[r2SCAN+rVV10] PtSe2O5 (C2/c, no. 15): average electron effective mass = 1.60 m₀
[r2SCAN+rVV10] K2Mg3S4 (potassium magnesium sulfide) (P2/c, no. 13): hole effective mass along a* = 0.85 m₀, hole mass along the b-axis = 2.8 m₀, effective hole mass along the crystallographic c axis = 3.2 m₀